ωB97M-V with measured sublimation enthalpies and rev-vdW-DF2's formation energy of the solid run on reaction 2 Ru(C6H6)(chd)(g) + 3 SiH3N(CH3)2(g) → Ru2Si3(s) + 2 C6H6(g) + 3 CH3NCH2(g) + 6 C2H2(g) + 8 H2(g), chd: 1,3-cyclohexadiene (remark: this method missed its lab check) finished: ΔrH(298 K) = 10.96 eV
CCSD(T) with measured sublimation enthalpies run on reaction Ru(dmbd)(CO)3(g) + 6 HCOOH(g) → Ru(s) + 15 CO(g) + 11 H2(g), dmbd: 2,3-dimethylbutadiene finished: ΔrH(298 K) = 10.89 eV
ωB97M(2) with measured sublimation enthalpies run on reaction Mo(N(CH3)2)4(g) + 4 O2(g) → Mo(s) + 8 CO(g) + 12 H2(g) + 2 N2(g) (remark: the same calculation in ωB97M-V missed its lab check) finished: ΔrH(298 K) = -9.68 eV
CCSD(T) with measured sublimation enthalpies run on net reaction IrH(PF3)4 + 9/2 N2O → Ir + 4 POF3 + 9/2 N2 + 1/2 H2O (solid Ir, all other species gaseous) finished: ΔrH(298 K) = -15.17 eV
ωB97M(2) with measured sublimation enthalpies and rev-vdW-DF2's formation energy of the solid run on reaction Sc(N(CH3)2)3(g) + 3 Al(CH3)3(g) → Al3Sc(s) + 3 CH3NCH2(g) + 3 C2H6(g) + 3 CH4(g) (remark: the same calculation in ωB97M-V missed its lab check) finished: ΔrH(298 K) = -0.99 eV
ωB97M-V with measured sublimation enthalpies and rev-vdW-DF2's formation energy of the solid run on reaction 2 [Al(N(CH3)2)3]2(g) + TiCl4(g) → TiAl2(s) + 2 Al(N(CH3)2)Cl2(g) + 10 CH3NCH2(g) + 5 H2(g) (remark: this method missed its lab check) finished: ΔrH(298 K) = 16.20 eV
ωB97M(2) with measured sublimation enthalpies and rev-vdW-DF2's formation energy of the solid run on reaction MoH2Cp2(g) + 2 SiH3CH3(g) → MoSi2(s) + 6 C2H2(g) + 6 H2(g) (remark: the same calculation in ωB97M-V missed its lab check) finished: ΔrH(298 K) = 11.52 eV
ωB97M(2) with measured sublimation enthalpies and rev-vdW-DF2's formation energy of the solid run on reaction Rh(C2H4)2Cp(g) + Al(CH3)3(g) + 20/17 H2(g) → RhAl(s) + 19/17 CpH(g) + 2 C2H4(g) + 41/17 CH4(g) (remark: the same calculation in ωB97M-V missed its lab check) finished: ΔrH(298 K) = -2.75 eV